| Crystal | Symmetry | Theory | Remark | Heat of formation [eV per atom] | measured |
|---|---|---|---|---|---|
| Zr<sub>6</sub>B<sub>3</sub>N<sub>2</sub> | C2/m, no. 12 | BEEF-vdW | doubtful: it includes the strain energy of another functional's geometry | -0.94 | - |
| Co<sub>4</sub>PdFe | Cm, no. 8 | PBEsol | - | 0.07 | - |
| beta-WSnO<sub>4</sub> | - | r²SCAN+rVV10 | doubtful: it includes the strain energy of another functional's geometry | -2.01 | WSnO4 (phase not stated): formation enthalpy -1163 kJ/mol (298 K) |
| PuIn<sub>2</sub> | Cmmm, no. 65 | MS1 | not the ground state; doubtful: it includes the strain energy of another functional's geometry | -0.31 | - |
| Zn<sub>5</sub>HgS<sub>6</sub> | P1, no. 1 | LDA | doubtful: it includes the strain energy of another functional's geometry | -0.62 | - |
| MgHg2Pb2Te5 | Imm2 | r2SCAN | - | -0.38 | - |
| Sc5HfLi4 | P4/mmm | vdW-DF-cx | doubtful: it includes the strain energy of another functional's geometry | 0.21 | - |
| Mg<sub>4</sub>ZrTiO<sub>8</sub> | P-1, no. 2 | r2SCAN | - | -3.17 | - |